According to HSE06 (partly with r2SCAN force constants) + T-matrix and Boltzmann transport, a Na-for-Si substitution in 4H-silicon carbide (4H polytype, quasicubic silicon site, -3 charge state, defect density 1 × 10²⁰ cm⁻³, relaxation time approximation at 300 K without phonon-electron scattering) (remark: the same calculation in r2SCAN missed its lab check on dopants that give free carriers; the defect's scattering is probably a little low; from a small supercell, whose images affect the defect strongly) has a frequency below which phonons contribute 50% of κ_L of 3.0 THz and a phonon MFP at 50% thermal conductivity accumulation of 1600 nm.